* CrPt3 (space group I4/mmm), spins up-up-down-down: DFT-PBEsol mean nearest-neighbour (NN) spacing 2.717 Å